First-principles data

| compound | system | theory | remark | quadrupole coupling C_Q of ¹⁷O [MHz] | field-gradient asymmetry η |
|---|---|---|---|---|---|
| low-density non-crystalline InGaZnO4 (mass density 4.75 g/cm³) | O atom (bonded to 2 In, 1 Ga and 1 Zn at 1.88 to 2.36 Å), undefected host, quenched structure no. 1 | DFT (r2SCAN) | such values missed their lab check; a learned potential made the glass | 4.17 | 0.04 |